DFT results

LDA run on ScBr2I [#12], -1.2% biaxial strain in the (001) plane (remark: doubtful) finished: hole conductivity effective mass (directional harmonic mean) = 0.770 m_0
PBEsol+DMFT run on Ni2Se3 [#148] finished: max. long-lived d moment (PM state) = 0.118 Bohr magnetons, maximum instantaneous local moment of a d shell = 1.075 Bohr magnetons, m*/m_band = 1.244
HSE06 run on chalcopyrite CuGaSe2 [#122] finished: calculated direct band gap = 1.425 eV, median optical transition energy E_med = 5.894 eV [experimental value: band gap 1.68 eV (bulk)]
DSH run on C3H5AuClN [#11] finished: calculated direct band gap = 6.859 eV
HSE06 run on AgZn2ScSe4 [#6] finished: calculated direct band gap = 1.905 eV
N12 run on CaMgAg2Au3 [#5] (remark: doubtful) finished: density of states N(E) averaged over approximately E_F ± 0.2 eV = 0.347 states/eV per atom
r²SCAN run on Cu2HgSnTe4 [#121], +3% biaxial strain in the (100) plane finished: c-axis lattice parameter = 12.74 Å, ρ = 6.420 g/cm³, mean nearest-neighbor separation = 2.662 Å, minimum first-shell distance around Cu = 2.600 Å, longest Cu bond length in the first coordination shell = 2.605 Å, lattice strain perpendicular to the (100) planes = -3.735 % [experimental value: unstrained Cu2HgSnTe4 (tetragonal, I-42m): c = 12.28 Å, density 6.66 g/cm³ (directly measured density)]
r²SCAN run on ordered Sc4CNSe1.5S0.5 [#12], -4.5% biaxial strain in the (001) plane finished: mean atomic volume = 14.6 Å^3/atom
HSE06 run on Sc4GaC2Pb [#187] finished: compression modulus = 96 GPa
PBEsol run on Mn3FeB3C [Pm], +0.8% biaxial strain in the (001) plane finished: mean atomic volume = 7.9 Å^3/atom
PBEsol run on Mn4N [Pm-3m] (remark: doubtful) finished: calculated bandgap = 0.00 eV
r²SCAN run on Zn7Se5Te2 [#160] finished: hole conductivity effective mass (directional harmonic mean) = 0.290 m_0
rVV10 run on C4H10Se [P21], at 4 GPa finished: electron effective mass = 0.98 m_0
PBEsol+DMFT run on MoAs2 [#36], -1% biaxial strain in the (001) plane finished: max. long-lived d moment (PM state) = 0.042 Bohr magnetons, maximum instantaneous local moment of a d shell = 1.727 Bohr magnetons, m*/m_band = 1.107
PBEsol run on ScAg2Zn [#225] finished: mean atomic volume = 17.0 Å^3/atom
r²SCAN run on Sc2Pd2Pb [#127] (remark: doubtful) finished: density of states N(E) averaged over approximately E_F ± 0.2 eV = 0.473 states/eV per atom